formula	space group	system	functional	result
copper bismuth indium selenide (Cu₂BiInSe₄)	I-42m, no. 121	-	PBEsol	onset of strong absorption (10 per μm) 1.189 eV; reflectance at 589 nm 39.06 %; refractive index at 589 nm 3.586; extinction coefficient at 589 nm 1.584; refractive index at 193 nm 1.563; extinction coefficient at 193 nm 1.708
barium hafnium zirconium fluoride (Ba₂HfZrF₁₂)	C222, no. 21	+0.5% biaxial strain in the (100) plane	HSE06	theoretical smallest direct gap 8.822 eV; energy relative to the unstrained cell 0.184 meV/atom; mean in-plane stress, positive in tension 0.880 GPa
lead zirconium titanium oxide (Pb₂ZrTiO₆)	P4/mmm, no. 123	-	TM	volume 13.4 Å³/atom
VRu2WN4	P3m1	-	PET-OMat-S (machine-learned potential)	lowest optical phonon at the zone centre (negative if imaginary) -135.8 cm⁻¹
Fe-Co-Ni compound FeCoNi₄	C2/m, no. 12	on the lattice of FePdNi4	PBEsol	mean distance to the nearest neighbour 2.504 Å; mean distance from the Co site to its 12 nearest neighbours 2.513 Å
CaSe2	C2/c	-	HSE06	theoretical smallest direct gap 1.406 eV; hole mass (harmonic mean over directions) 0.901 m_e
Nb-Ag-Co compound Nb₂AgCo₃	R-3m, no. 166	-	r2SCAN	volume 13.6 Å³/atom
lanthanum silver titanium oxide (LaAgTiO₄)	P4/nmm, no. 129	at 12 GPa	PBEsol	theoretical band gap 1.81 eV
Pb₂HgSeTe₂	I4/mmm, no. 139	-	PBEsol	density of states within about 0.2 eV of the Fermi level 0.218 states/eV per atom
CsCl-type IrAl	-	at 8 GPa	revTPSS	density of states within about 0.2 eV of the Fermi level 0.249 states/eV per atom; mean Fermi velocity 4.708 10⁵ m/s
Fe-Ni compound Fe₇Ni	I4/mmm, no. 139	-	LDA	density of states within about 0.2 eV of the Fermi level 1.338 states/eV per atom; spin polarisation near the Fermi level -6.59 %; largest spin moment on one atom 2.185 μB; magnetocrystalline anisotropy (positive for an easy axis) -0.010 meV/atom; magnetocrystalline anisotropy per volume (positive for an easy axis) -0.160 MJ/m³; orbital moment of the most magnetic element 0.034 μB
Pd-Ni-In compound Pd₂NiIn	P4/mmm, no. 123	-	r2SCAN	bulk modulus 161 GPa